{"formula": "Ra3Mg2Hg", "sg": "P-3m1", "xc": "DFT (r2SCAN)", "net magnetization [μB/atom]": 0.0}
{"formula": "BeSb4Sn2Zn", "sg": "#121", "xc": "DFT (r2SCAN)", "net magnetization [μB/atom]": 0.0}
{"formula": "AsNOTh2", "sg": "#156", "xc": "hybrid DFT (HSE06)", "calculated minimum direct energy gap [eV]": 1.70, "density ρ [g/cm³]": 9.59, "formation energy with respect to competing phases [meV per atom]": -14}
{"formula": "BeCN2", "sg": "Cmc21", "xc": "DFT (r2SCAN)", "remark": "without LO-TO splitting", "highest phonon wavenumber at q = 0 (without LO–TO splitting) [cm^-1]": 1487}
{"formula": "Sc2Si3YZr2", "sg": "#63", "xc": "DFT (r2SCAN)", "density ρ [g/cm³]": 4.59, "formation energy with respect to competing phases [meV per atom]": 38, "E_coh [eV atom⁻¹]": 5.50, "total density of states (TDOS) at E_F [per eV per atom]": 0.54}
{"formula": "Co2SbAs", "sg": "P-6m2", "xc": "DFT (r2SCAN)", "ħω_p (minimum over directions) [eV]": 4.21, "ħω_p (largest principal component) [eV]": 5.93, "Fermi velocity (RMS average) [10⁵ m/s]": 5.32, "ρλ [10⁻¹⁶ Ω m²]": 9.2, "best-axis resistivity scaling figure of merit ρ_0 × λ [10⁻¹⁶ Ω m²]": 7.7, "ρ_0λ along the worst transport axis [10⁻¹⁶ Ω m²]": 15.1}
{"formula": "CaCl6Cs2Ge", "sg": "#225", "xc": "a fit to the RPA's screening (on r2SCAN's bands)", "reciprocal screening length [Å⁻¹]": 1.23}
{"formula": "K2O4SrZn2", "sg": "#12", "xc": "r2SCAN with independent particles and HSE06's gap, at 589 nm", "double refraction at 589 nm (if that is longer than the direct-gap wavelength)": 0.111, "sub-direct-gap refractive index n(589 nm)": 1.80}